Calculated properties

formula  space group  system  theory  remark  work function Φ [eV]
monoclinic Sr₂CoReO₆(010) surface  P2₁/c, #14  8.3 Å thick layer  r2SCAN  not the ground state; doubtful  4.34
LaRuSn  -  (001) film, about 10 Å thick (on the ordered crystal's own axes), with Ce for the outermost La  SG4  -  2.81
tetragonal V₃PdCu(110) surface  I4mm, #107  4.2 Å thick layer  r2SCAN  -  4.47
hexagonal CaMg₃Cu₃(0001) surface  P6₃/m, #176  8.4 Å thick layer  PBEsol  -  3.53
tetragonal CaAg₄P₂(001) surface  P4₂/mnm, #136  8.2 Å thick layer  HSE06  -  4.94
tetragonal UMn₄P₂(100) surface  P4₂/mnm, #136  7.0 Å thick layer  PBEsol  doubtful  4.67
tetragonal BaGaSbF(100) surface  P4/nmm, #129  7.2 Å thick layer  HSE06  doubtful  3.02
tetragonal YNbAsO(100) surface  P4/nmm, #129  9.8 Å thick layer  HSE06  -  3.74
cubic Nb₃Ga₂C(001) surface  P4₁32, #213  8.8 Å thick layer  r²SCAN+D3(BJ)  -  3.87
monoclinic Fe₇Ni₃(100) surface  C2/m, #12  18.8 Å thick layer  r2SCAN  -  4.24
tetragonal Hf₂TaIr(110) surface  P4/mmm, #123  9.2 Å thick layer  HSE06  -  4.33
tetragonal La₂Y₄Sn₃O₂(101) surface  I4/mmm, #139  13.7 Å thick layer  MS1  -  2.59
tetragonal CaPb(110) surface  P4/mmm, #123  20.1 Å thick layer  SOGGA  -  3.02
monoclinic La₂Fe₂Al₂C(010) surface  C2/m, #12  8.4 Å thick layer  r2SCAN  -  3.60
NbWPd2Si2  P21/m  (010) surface, 3.7 Å film  HSE06  -  4.72
tetragonal Rh₂AgGa₂(100) surface  P4/mbm, #127  3.5 Å thick layer  optPBE-vdW  -  4.35